1. slab model of the monoclinic Hf0.5Zr0.5O2 (001) surface (P21/c, free-standing, 2 cation layers), alternating planes of hafnium and zirconium, lateral lattice allowed to relax, areas as originally cut, pristine surfaces: r²SCAN+rVV10 (remark: not checked against measurements; the film left that phase as it relaxed, and what it became depends on the search) lower principal in-plane strain from the bulk's lattice (positive if tensile) -10.41 %, higher principal in-plane strain from the bulk's lattice (positive if tensile) 7.68 %, energy gained by relaxing the in-plane lattice 877.8 meV per cation
2. slab model of the monoclinic ZrO2 (-111) surface (P21/c, free-standing, 3 cation layers), bare slab, in-plane cell relaxed, areas from the unrelaxed cell: r²SCAN+rVV10 (remark: not checked against measurements) lower principal in-plane strain from the bulk's lattice (positive if tensile) -2.32 %, higher principal in-plane strain from the bulk's lattice (positive if tensile) -0.50 %, energy gained by relaxing the in-plane lattice 21.9 meV per cation
3. substrate-free HfO2 film with a thickness of 6 cation layers, cut parallel to the (100) plane of the polar Pca21 crystal, bare slab, in-plane cell relaxed, areas taken before relaxation, polar axis [001]: r²SCAN+rVV10 (remark: not checked against measurements; the film left that phase as it relaxed, and what it became depends on the search) lower principal in-plane strain from the bulk's lattice (positive if tensile) -6.21 %, higher principal in-plane strain from the bulk's lattice (positive if tensile) 7.83 %, energy gained by relaxing the in-plane lattice 117.8 meV per cation